DFT results

Ag2GeS2Se [Cmc21], (110) surface, 18.0 Å film by hybrid DFT (HSE06) -> specific surface energy 0.2 J m-2
AlZn3Ca2 [P6_3/mmc] by r2SCAN+D4 -> computed band-gap energy 0.0 eV
RhAg2In [P4/mmm], neutral Ag vacancy, 32-atom cell by mBEEF -> density of states N(E) averaged over approximately E_F ± 0.4 eV 0.287 states/eV per atom
HfCo4Ge6 [I-42m] by PET-OMat-S (machine-learned potential) -> mean atomic volume 15 Å³ per atom
Pd12Au3Sb [P4/mmm], neutral H interstitial, 32-atom cell, from the pure elements by N12 (remark: doubtful: it includes the strain energy of another functional's geometry) -> formation energy E_f -0.2 eV
MnZnCr4S8 [F-43m], neutral Zn-on-Cr antisite, 28-atom cell, from the pure elements by DFT (PBEsol) -> formation energy E_f 1.0 eV
HfZr2TiN4 [P-6m2], Cr substituting for Ti, 1 in 4 by DFT (r2SCAN) (remark: doubtful: the cells may be in different spin or electronic states, so their differences needn't come from the stated change) -> density of states N(E) averaged over approximately E_F ± 0.4 eV 0.255 states/eV per atom
InTl2Hg3Y3Mg3 [Imm2] by DFT (PBEsol) -> formation energy -0.5 eV/atom
WScO4 [Cmmm], (010) facet, film thickness 6.9 Å by hybrid DFT (HSE06) -> density of states N(E) averaged over approximately E_F ± 0.2 eV 0.308 states/eV per atom
Mo6W [I4/mmm] by hybrid DFT (HSE06) -> density of states N(E) averaged over approximately E_F ± 0.2 eV 0.396 states/eV per atom
SnLi4SiS6 [P1] by DFT (PBEsol) -> formation energy -1.0 eV/atom
FeBaSi3 [I4mm], V_Fe (q = 0), 25-atom host supercell, chemical potentials taken from the elemental phases by vdW-DF2 (remark: doubtful: it includes the strain energy of another functional's geometry) -> formation energy E_f -0.2 eV
Zn2Ag2Ca [I4/mmm], (100) facet, film thickness 4.2 Å by DFT (LDA) (remark: doubtful) -> density of states N(E) averaged over approximately E_F ± 0.2 eV 0.457 states/eV per atom
Au2AgZn [R-3m], (11-20) surface, 4.3 Å film by DFT (PBEsol) -> specific surface energy 1.2 J m-2
HfTiSnS6, sheet by SG4 (remark: doubtful) -> electron affinity (EA) 5.7 eV
Al2Ga3P3Sb2 [R3m], (11-20) facet, film thickness 6.1 Å by DFT (LDA) -> ionisation energy 5.3 eV
ScY2C [C2/c] by DFT (r2SCAN) -> K_0 60 GPa
Sn3Ge3Si8 [R3m], V_Sn (q = 0) (site 1 of 3), 42-atom supercell by DFT (PBEsol) -> density of states N(E) averaged over approximately E_F ± 0.4 eV 0.144 states/eV per atom
ScHfGe4 [Amm2], (010) surface, 5.7 Å film by r2SCAN+SOC (remark: doubtful: the cells may differ in a second way, such as a distortion that only some of them made, so their differences needn't come from the stated change) -> workfunction 4.5 eV
AgAl4InSe8 [P-42m] by GW (G0W0 from PBEsol) -> computed band-gap energy 1.7 eV
TaZr4Hf3N8 [R-3m], Pb_Zr (site 1 of 2), 1/8 substitution by DFT (r2SCAN) -> lattice parameter a 6.456 angstrom, cell parameter along the c axis 15.96 angstrom, doped-site bond distance d_avg, averaged over the 6 nearest neighbours 2.530 angstrom, lattice volume change on a per-atom basis 2.718 %
GaAl3Se6 [Cm] by DFT (PBEsol) -> formation energy -0.7 eV/atom
Sc2AsSb [P6_3/mmc], Te_Sb, 1/8 substitution by DFT (r2SCAN) -> substitutional energy -1.0 eV
CrScMgS4 [Imma] by DFT (r2SCAN) -> computed widest DOS gap near the Fermi level E_F 1.485 eV, computed highest occupied to lowest unoccupied eigenvalue gap 1.485 eV